Calculated properties

quartz-type GeO₂, +3% (0001) biaxial strain, out-of-plane dimension fixed | DFT (PBEsol) | E_strained − E_unstrained 5.671 meV/atom | ⟨σ∥⟩ (tension positive) 2.113 GPa
Zn₃Mg₃S₅Se (space group P3m1) | r2SCAN meta-GGA (remark: without LO-TO splitting) | top zone-centre optical mode 413 cm⁻¹
InOs₂Ta (space group Fm3̄m) | r2SCAN meta-GGA | E_form -0.16 eV atom⁻¹
In₄AuCuSc₆ (space group I4/mmm) | r2SCAN meta-GGA (remark: without LO-TO splitting) | top zone-centre optical mode 247 cm⁻¹
bcc Li, uniaxially strained by -2.4% along [001] | r2SCAN meta-GGA | product of resistivity and electron mean free path in the ab plane 9.683 10⁻¹⁶ Ω m² | ρ0λ along c 9.655 10⁻¹⁶ Ω m² | E_strained − E_unstrained -0.139 meV/atom | uniaxial stress (+ tensile, − compressive) 0.089 GPa
AlInCu₂O₄ (space group C2/m) | DFT (PBEsol) | E_form -1.62 eV atom⁻¹
PtTi2S3Se3 (space group P3m1) | r2SCAN meta-GGA (remark: doubtful: it includes the strain energy of another functional's geometry) | E_form -1.08 eV atom⁻¹
Ag₂Y₃Sc (space group P4/mmm), lattice fixed to that of LaY₃Ag₂ | r2SCAN meta-GGA | calculated energy gap 0.00 eV
AuScO₂ (space group P6₃/mmc) | MACE-MPA-0 (machine-learned potential) | mean atomic volume 14.2 Å3/atom
InGeSb (space group R-3m) | HSE06 hybrid DFT | density of states within about 0.2 eV of the Fermi energy 0.098 states/eV per atom
EuOH (space group R3̄m), (0001) plane strained biaxially by -4.5% | PBEsol+SOC | net magnetization 1.99 μ_B/atom
LaCu2Si (space group R-3m) | r2SCAN meta-GGA | density of states within about 0.2 eV of the Fermi energy 0.570 states/eV per atom | average Fermi velocity 4.859 10⁵ m/s
InBN₂ (space group P4̄m2), (110) plane strained biaxially by -1.5% | r2SCAN meta-GGA | a 2.934 Å | lattice parameter c 4.590 Å | crystallographic density Dx 6.460 g cm⁻³ | average nearest-neighbor distance 1.776 Å | d_min(In–first shell) 2.099 Å | distance from indium to the furthest atom in its first coordination sphere 2.099 Å
CoW₃ (space group Pm3̄n) | DFT-LDA (remark: doubtful: it includes the strain energy of another functional's geometry) | E_form 0.13 eV atom⁻¹
Ga₅RuHf (space group P4/mmm) | HSE06 hybrid DFT | calculated energy gap 0.00 eV
AlAuZr₄N₂ (space group P6̄m2) | r2SCAN meta-GGA | density of states within about 0.2 eV of the Fermi energy 0.419 states/eV per atom